Simulation summary

1. VRhPd (space group I4mm): r²SCAN largest on-site spin moment (sphere-integrated) 0.85 μB
2. Al₂MnRu (space group P4/mmm): r²SCAN largest on-site spin moment (sphere-integrated) 3.42 μB
3. AgBiCl₆Cs (space group C2): r2SCAN+rVV10 largest on-site spin moment (sphere-integrated) 0.40 μB
4. F₇K₂Mn₂Rb (space group I4/mmm): r2SCAN+U largest on-site spin moment (sphere-integrated) 4.22 μB
5. GdYCu2O4 (space group P-3m1): r²SCAN largest on-site spin moment (sphere-integrated) 6.85 μB
6. HfCoPtIn (space group F-43m): r²SCAN largest on-site spin moment (sphere-integrated) 1.74 μB
7. BiBrCu₆O₈ (space group Fm3̄m): r2SCAN+U largest on-site spin moment (sphere-integrated) 0.65 μB, energy of the most stable non-altermagnetic spin configuration with respect to the most stable altermagnetic one -4.6 meV per magnetic atom
8. CrCuFeS₄ (space group P4₁22): r²SCAN largest on-site spin moment (sphere-integrated) 2.64 μB, mean spin splitting ⟨ΔE_s⟩ of the filled bands (topmost 1 eV) 0.028 eV, average spin splitting within 1 eV above the conduction band minimum 0.016 eV, maximal spin polarization P of the charge current 6 %, energy of the most stable non-altermagnetic spin configuration with respect to the most stable altermagnetic one 0.5 meV per magnetic atom